Calculated properties

LAK with a full core hole on r2SCAN geometries gives an O atom (neighbours Ga at 1.85 Å (which has 4 O), Zn at 1.93 Å (4 O), In at 2.17 Å (6 O); 3.27 Å from the defect) at an O vacancy (charge 0; the missing O was bonded to 1 Ga and 2 Zn; nearest metals Ga at 1.6 Å, Zn at 1.7 Å, Zn at 2.1 Å, Zn at 2.9 Å and Ga at 3.0 Å) in InGaZnO4 (amorphous, low density, 5.24 g/cm³) (broadening of 1 eV, energy axis shifted so the ZnO peak matches experiment) (remark: such values missed their lab check; a learned potential made the glass; includes a lasting rearrangement of the glass) an oxygen K-edge photoabsorption onset (defined by σ reaching 0.25 Mb) of 531.81 eV, a centroid energy of the O K-edge absorption spectrum between 528 and 548 eV of 538.46 eV, an oxygen K-edge absorption peak energy (1st of 4 peaks) of 535.7 eV, an E_peak (O K-edge XAS, 2nd of 4 peaks) of 537.5 eV, a hν at O K-edge XAS peak 3 of 4 of 543.6 eV and an O K-edge XAS peak position (4th of 4 peaks) of 545.8 eV.

PBEsol predicts that an ordered substitutional alloy with P occupying 1/8 of the As sites in GaAs (F-43m) (cell formula Ga8As7P, SG F-43m, charge 0, shear plane (111), shear direction [11-2], other σij = 0) (remark: not checked against measurements; earlier instabilities weren't tested) has a theoretical shear strength at the first true-stress peak of 5.15 GPa, an engineering shear strain γm corresponding to the stress maximum of 28 % and a solute-induced relative change in the ideal shear strength (ISS) of the host of 2.1 %.

r2SCAN with half a core hole predicts that an O atom (neighbours Zn at 1.92 Å (which has 4 O), Ga at 2.06 Å (5 O), In at 2.11 Å (6 O), In at 2.12 Å (6 O)) in a-InGaZnO (In:Ga:Zn = 3:1:2) (defect-free, melt-quenched sample 7, broadened by 1 eV, energy scale aligned to the experimental peak of ZnO) (remark: such values missed their lab check; a learned potential made the glass) has an oxygen K-edge photoabsorption onset (defined by σ reaching 0.25 Mb) of 532.05 eV, a centroid energy of the O K-edge absorption spectrum between 528 and 548 eV of 539.23 eV, an oxygen K-edge absorption peak energy (1st of 2 peaks) of 533.7 eV and an E_peak (O K-edge XAS, 2nd of 2 peaks) of 540.4 eV.

r2SCAN predicts that an O atom (bonded to 2 Ga and 1 Zn; 2.93 Å from the defect) at an O vacancy (charge 0; the missing O was bonded to 3 Ga; nearest metals Ga at 1.4 Å, Ga at 1.9 Å, Ga at 2.7 Å, Zn at 3.2 Å and Ga at 3.5 Å) in amorphous gallium-zinc oxide (2:1 Ga:Zn) (remark: such values missed their lab check; a learned potential made the glass) has a NQCC C_Q for ¹⁷O of 4.73 MHz and an asymmetry ηQ of the quadrupole coupling tensor of 0.16.

PBEsol on HSE06 geometries predicts that interstitial W in wurtzite GaN (P63mc) (charge +1, spin 1/2, about Cs symmetry, nucleus: Ga with 4 N at 1.93 to 1.96 Å, 4.01 Å from the atom with the most spin, mean of 2 alike) (remark: the sign means little, as η is near 1) has a ⁶⁹Ga nuclear quadrupole coupling eQV_zz/h of 9.20 MHz.

LAK on r2SCAN geometries predicts that a Zn atom (bonded to 5 O; 3.37 Å from the defect) at an O vacancy holding two H (charge +2; as one H on metal and a hydroxyl; the missing O was bonded to 4 In; nearest metals In at 2.1 Å, In at 2.3 Å, In at 2.5 Å, In at 2.6 Å and Ga at 3.3 Å) in a-InGaZnO (In:Ga:Zn = 4:1:1) (remark: such values missed their lab check; a learned potential made the glass) has a ⁶⁷Zn NMR quadrupolar coupling parameter C_Q of -14.1 MHz.

HISS predicts that C_O in monoclinic ZrO2 (3-fold Zr-coordinated O site, mean distance 2.09 Å, total magnetic moment 1 μB for q = +3 and 2 μB for q = +2) (remark: it has rearranged away from the named sites; one charge is never the lowest (negative U); the spin is unsure; one vibration describes it poorly; such values missed their lab check) has a Huang–Rhys factor for lattice relaxation after the charge-state change +2 → +3, evaluated in charge state +3 of 26, a 1D effective phonon energy ħΩ, charge +3, +3/+2 CCD of 85 meV and a 1D effective phonon energy ħΩ, charge +2, +3/+2 CCD of 34 meV.

r2SCAN+rVV10 predicts that an isolated Zr adatom on Rh(110) (remark: this method missed its lab check on barriers; the adatom is metastable, as it's lower once it enters or rearranges the surface; the slab's magnetism may be an artefact) has a lowest hopping diffusion barrier of 0.186 eV, a surface migration energy by the hopping mechanism, second easiest direction of 1.479 eV and an exchange diffusion barrier with a surface atom of 0.336 eV.

PBEsol ΔSCF on r2SCAN+rVV10 geometries gives a C atom (in C2H4; bonded to 2 H and C, and to Si of the surface; one of 2 alike) of reacted C2H4 (inserted into a surface Si-Si bond) on Si(100)-(2×1), with one F on each dimer atom (coverage 0.85 per nm²) (remark: not checked against measurements; other products may be lower) a chemical shift ΔEb of the carbon 1s binding energy relative to carbon bonded to 2 hydrogen atoms and to carbon in C2H4 vapour of -0.48 eV.

r2SCAN-D4/SMD//B3LYP-D4 predicts that the aqueous cleavage of the Si-O bond of Si-OH at a corner of the cube Si8O12, whose other corners bear H (a cluster model of SiO2) by H3PO4 (associative attack at 1 molar etchant, with 3 more water molecules included explicitly) (remark: this method missed its lab check; a structure keeps a stray imaginary mode; the vibrations don't confirm a saddle) has a Δ‡G at 25 °C (greatest increase from the reactants or any preceding local minimum) of 72.0 kJ/mol and a lg(k/s⁻¹) per bond from Eyring theory at 25 °C and c(etchant) = 1 mol/L of 0.2.

a collision-limit estimate on CCSD(T)//PBE0-D3(BJ) gives the gas-phase reaction Mo(CO)5(CNMe) → Mo(CO)5 + CNMe (CNMe: methyl isocyanide) (remark: not checked against measurements) a log₁₀ of the upper-bound high-pressure-limit rate coefficient in s⁻¹ at 200 °C of -2.3, a log₁₀ of the upper-bound high-pressure-limit rate coefficient in s⁻¹ at 300 °C of 1.3 and a log₁₀ of the upper-bound high-pressure-limit rate coefficient in s⁻¹ at 400 °C of 3.7.

HISS predicts that C on Si's site next to a vacancy of O in alpha-quartz SiO2 (P3221) (net spin 0 μB at charge 0 and 1 μB at charge -1, in a metastable form at charge -1) (remark: this method missed its lab check) has an E(0/-) - E_VBM of 8.17 eV and an E_CBM - E(0/-) of 0.81 eV.

ωB97M-V/SMD//B3LYP-D4 gives the first transition state in the aqueous cleavage of the Si-O bond of Si(OSiH3)(OH)F-OSiH3 (a cluster model of SiO2) by HF with HCl (3 further explicit waters, etchant at 1 mol/L, its parts already together, associative path; at this point: Si-F forms and H transfer) a Si-O WBO (bond to leaving group) of 0.75, an intrinsic atomic orbital partial charge on the central silicon atom of 1.99 e, a leaving-oxygen IAO charge of -1.01 e and a Wiberg bond order of the Si–F bond being formed of 0.15.

HISS predicts that V_Y in cubic Y2O3 (6-fold O-coordinated Y site, mean distance 2.28 Å, total magnetic moment 2 μB for q = +1 and 1 μB for q = 0) has a total mass-weighted distortion ΔQ (+1/0) of 2.78 amu^½ Å and a largest atom displacement on changing charge state, +1/0 of 0.18 Å.

r2SCAN+rVV10 predicts that the band of the C-C stretch of CH3 bonded to C (mixed with the rock of CH3 bonded to C; bend of CH bonded to two C and Ru; one mode per cell) at the reacting site after the step Ru(EtCp)2 → C14H17Ru* + H* (Ru(EtCp)2 dissociates at a C-H bond of an ethyl's CH3) on (2×2)-O/Ir(111), 0.25 ML in fcc hollow sites (computational cell 1.0 nm² in area) (remark: the product may have lower forms) has an average length of the bonds undergoing the stretching vibration of 1.522 Å, a Cartesian force constant of the bonded pair projected onto the bond axis of 18.4 eV/Å² and a share of the assigned vibration in the band of 37 %.

HSE06 on r2SCAN geometries gives an O atom (bonded to 1 Ga and 3 Zn; 3.48 Å from the defect) at interstitial H (charge -1; as H on metal; nearest metals Zn at 1.7 Å, Zn at 1.7 Å, Zn at 2.8 Å, Zn at 3.1 Å and Ga at 3.2 Å) in amorphous gallium-zinc oxide (1:1 Ga:Zn) (remark: such values missed their lab check; a learned potential made the glass; usually not the lowest form at this charge) a NQCC C_Q for ¹⁷O of 2.65 MHz.

r2SCAN molecular dynamics predicts that the recoil ejection of S from the surface of monolayer of MoS2 to which 5.7 O per nm² have been added (kick along the outward normal to the S atom, which has 2 S-Mo and 1 S-S bonds to the surface and lies 4.55 Å below the highest atom, 1.40 nm² cell at 0 K, one trajectory after a recoil of 6.802 eV) has an atomic-sphere-projected spin magnetic moment of the sulfur at 96.85 fs into the trajectory of 1.18 Bohr magnetons, an atomic-sphere-projected spin magnetic moment of the sulfur at 117.7 fs into the trajectory of 1.18 Bohr magnetons and an atomic-sphere-projected spin magnetic moment of the sulfur at 138.7 fs into the trajectory of 1.16 Bohr magnetons.

r2SCAN+rVV10 predicts that the reaction OH* + N2H4 → NHNH2* + H2O (surface group's replacement) on hydroxylated HfO2(-111) of the monoclinic phase, with 2.3 terminal and 2.3 bridging OH groups per nm² (simulation box cross-sectional area: 1.31 nm2) has a slab HOMO energy vs. vacuum before reaction of -7.02 eV, a vacuum-referenced LUMO level of the slab prior to the reaction of -2.18 eV, a highest occupied level of the slab relative to the vacuum level after the reaction and removal of any gaseous product of -5.27 eV and an E_LUMO of the reacted slab vs. vacuum (any gas-phase product removed) of -1.57 eV.

HSE06 predicts that N_O-V_O in MgO (charge +2, spin 1/2, about C2 symmetry, nucleus: O with 6 Mg at 2.09 to 2.12 Å, 3.02 Å from the atom with the most spin, mean of 2 alike) has a ¹⁷O A-tensor eigenvalue of smallest magnitude of -0.32 MHz, a ¹⁷O A-tensor eigenvalue of intermediate magnitude of -0.33 MHz, a ¹⁷O principal hyperfine coupling constant (largest in magnitude) of -10.3 MHz and an A_iso^core(¹⁷O) of 2.53 MHz.

harmonic transition-state theory on RPBE//rev-vdW-DF2 gives the reaction CH3CHNCH3* → CH3CNCH3* + H* on Al/Cu-terminated η2-CuAl(001) (axes b < c < a) a 200 °C forward rate constant, log10(k/s⁻¹) of 10.3, a 300 °C forward rate constant, log10(k/s⁻¹) of 10.8, a 400 °C forward rate constant, log10(k/s⁻¹) of 11.2, a lg(k_rev/s⁻¹) at 300 °C, site-normalised, unit coverages of 8.5 and a log10 of the reaction probability per gas-surface collision at 300 °C of -1.2.

HSE06 on r2SCAN geometries gives an O atom (bonded to 1 In and 2 Ga; 2.69 Å from the defect) (the lower in coupling of 2 such) at an O vacancy holding one H (charge +1; as H on metal; the missing O was bonded to 3 Ga; nearest metals Ga at 1.9 Å, Ga at 2.3 Å, Ga at 2.7 Å, Ga at 2.9 Å and Ga at 2.9 Å) in amorphous indium-gallium oxide (1:2 In:Ga) (remark: such values missed their lab check; a learned potential made the glass) a NQCC C_Q for ¹⁷O of 3.41 MHz.

r2SCAN predicts that N_O-Zr_Ga in β-Ga2O3 (C2/m) (defect charge 0, 4-fold O site (O–Ga 1.87–2.07 Å) and 6-fold Ga site (Ga–O 1.94–2.07 Å)) (remark: such values missed their lab check) has an O 1s BE(defective) − BE(pristine), initial state only, single atom, higher-valued of 2 kinds of site at 3.1 Å from the defect centre of 0.05 eV, an initial-state O 1s BE shift vs. the perfect crystal (avg. of 2 atoms, 3.8 Å from defect center) of -0.15 eV, an O 1s binding energy shift relative to defect-free bulk in the initial-state approximation (single atom 4.0 Å from the defect centre) of -0.15 eV and an O 1s binding energy shift relative to defect-free bulk in the initial-state approximation (single atom 4.1 Å from the defect centre) of 0.24 eV.

r2SCAN gives an O atom (bonded to 1 In and 2 Ga; 3.57 Å from the defect) at interstitial H (charge +1; as a hydroxyl; nearest metals Ga at 2.5 Å, In at 2.6 Å, In at 2.8 Å, In at 2.8 Å and In at 3.1 Å) in a-InGaZnO (In:Ga:Zn = 2:3:1) (remark: such values missed their lab check; a learned potential made the glass) a NQCC C_Q for ¹⁷O of 5.99 MHz and an asymmetry ηQ of the quadrupole coupling tensor of 0.19.

ωB97X-D3(BJ) predicts that the product complex for the gas-phase ligand-exchange reaction WOF4 + SiH(CH3)3 → WH(O)F3 + SiF(CH3)3 (total electron spin 0) has a ΔS with respect to the free reactants at 298 K and 1 bar of -142.8 J/(mol K) and a Hirshfeld fragment charge (first reactant) of -0.19 e.

HSE06//r2SCAN+rVV10 gives β-Si3N4(10-10) with 4.5 NH2 and 4.5 NH per nm², in which Cl has replaced 0.8 NH2 per nm² (periodic surface cell, 1.32 nm² in area) a valence-band maximum (VBM) of the upper half-slab on the absolute vacuum scale of -5.72 eV and a vacuum-referenced CBM projected on the upper half of the slab of -0.84 eV.

RPBE on rescaled rev-vdW-DF2 geometries gives interstitial Cl in the subsurface of Si-terminated IrSi(011) (axes b < a < c, 1.3 Cl atoms/nm², most stable site up to 2.15 Å deep) (remark: the same calculation in rev-vdW-DF2 missed its lab check on pure metals; a host atom moved far off its site; metastable, as a structure with a displaced host atom lies over 1 eV lower) an E_abs of Cl (gas ref. HCl − 0.5 H2, exothermic negative) of 5.66 eV and an energy with respect to surface-adsorbed Cl of 6.73 eV.

optB88-vdW//rev-vdW-DF2 predicts that H(ads) on CoSi2(111) (Si termination, PF3 precoverage 1.8 nm⁻²) (slab area 1.12 × 10⁻¹⁴ cm² per cell) (remark: the same calculation in rev-vdW-DF2 missed its lab check on clean surfaces) has an E_form (ref. H2(g)) of -0.22 eV and a ΔE_ads relative to the clean surface (positive = weaker adsorption) of 0.09 eV.

HSE06 on r2SCAN geometries gives GaN (space group P63mc) doped with 1.2×10²¹ cm⁻³ Hg (2.78% of the Ga sublattice) (periodic dopants in the neutral charge state, lattice vectors of the r2SCAN-relaxed undoped host, spin-orbit effects omitted) (remark: not checked against measurements) a theoretical EC − EV of the undoped host of 3.199 eV.

RPBE//rev-vdW-DF2 gives the reaction Ru(Me-amd)2(CO)2* → Ru(Me-amd)2(CO)* + CO* on Ru(10-15) precovered with 10.6 B per nm² (1.69 nm² cell, Me-amd: N,N'-dimethylacetamidinate) (remark: the surface itself rearranges; a bond is so stretched that an adsorbate may be little more than its pieces; the barrier may be far too high, as the path may not begin at the reactant's lowest pose; the saddle has no imaginary mode on a rigid slab; the search may have missed a lower arrangement of the layer) an activation energy from the adsorbed reactant of 0.52 eV.

HSE06 gives N_O-N_O in hexagonal La2O3 (charge +1, spin 1/2, on the O site with 6 La at a mean 2.73 Å and the O site with 4 La at a mean 2.39 Å, about Cs symmetry, nucleus: O with 4 La at 2.35 to 2.43 Å, 4.96 Å from the atom with the most spin) (remark: this charge is never the stable one) a ¹⁷O A-tensor eigenvalue of smallest magnitude of -2.09 MHz, a ¹⁷O A-tensor eigenvalue of intermediate magnitude of -2.11 MHz, a ¹⁷O principal hyperfine coupling constant (largest in magnitude) of -4.39 MHz and an A_iso^core(¹⁷O) of 0.55 MHz.

r2SCAN+rVV10 predicts that the reaction SiF4(g) → SiF3* + F* (dissociative adsorption) at two neighbouring top atoms (bare C and bare C) on 4H-SiC(000-1), otherwise H-terminated (slab model with a 0.98 nm² lateral cell) (remark: this method missed its lab check on barriers; a barrierless path may exist; a lower path may exist; its electronic state is in doubt) has a barrier height referenced to the adsorbed state of 0.54 eV, a relative energy of the transition state (zero = separated reactants) of 0.22 eV, a backward reaction barrier of 2.04 eV and an energetic span δE, max(Ej − Ei) with state j after state i of 0.54 eV.

rev-vdW-DF2 predicts that an ordered monolayer of the alcohol C4H10O (R-OH → RO* + ½ H2, R = butyl) on Cu(100) (clean surface) (packing density 3.94 molecules/nm², 1 per supercell) (remark: this kind of calculation missed its lab check; such tilts were far too large) has a tilt angle of the tails relative to the surface normal of 57 degrees.